First-principles data

rhombohedral Al3MoO6 [R32]; r²SCAN+U; volume: 9.3 Å³ per atom
monoclinic NbO(AsO4) [P21/c]; r²SCAN; calculated direct band gap: 3.55 eV
orthorhombic calcium metatantalate (CaTa2O6) [Pbcn], H at an interstitial site; derived from HSE06, and from the study of a defect (r²SCAN, against HSE06's band edges); ΔEf(H⁺) for EF at the donor level of hydrogen: 2.13 eV
tetragonal Ti5NiCd2 [P4mm]; r²SCAN; shear modulus: 47 GPa; Young's modulus: 124 GPa
rhombohedral ordered Hf0.75Ti0.25C [R-3m], (01-18) surface plane, slab: large; RPBE; RPBE ΔE_ads(*H): -0.55 eV; RPBE ΔE_ads(*N): -0.16 eV; DFT-RPBE ΔΔE_ads(H − N): -0.39 eV
tetragonal CeCo2P2 [P4/nmm]; r²SCAN (remark: the magnetic order is undecided); magnetization M: 0.00 Bohr magnetons per atom
trigonal Ca3Y2O6 [P-3m1]; r²SCAN; bulk modulus: 126 GPa
triclinic Ba31CaTi7SiN32 [P1]; r²SCANh; ΔE vs. competing phases: 56 meV/atom
tetragonal WSi2O7 [P4212]; HSE; calculated direct band gap: 4.90 eV
orthorhombic CoNiSi [Pnma], neutral Co monovacancy, Co-rich; r²SCAN; defect formation enthalpy ΔHf: 0.79 eV
H2Si2O3 [R-3m]; HSE; calculated energy gap: 8.14 eV
cubic antiperovskite Ca3AuN; r²SCAN+rVV10; bulk modulus: 62 GPa
orthorhombic Mg3B4 [Immm]; r²SCAN; volume: 11.0 Å³ per atom
triclinic MoGa6Al7Sb6As7O [P1]; r²SCAN+rVV10; volume: 24.6 Å³ per atom
CaYNiGa3 [I-4m2], (001) surface, no spin; GGA-PBEsol; surface energy per unit area: 0.51 J/m2
tetragonal TiNi14Al [P4/mmm]; r²SCAN; largest atomic magnetic moment: 0.91 μ_B; Js: 0.45 T; magnitude of the spin polarization at the Fermi level: 67 %; min(E_non-FM) − EFM: 46 meV per magnetic atom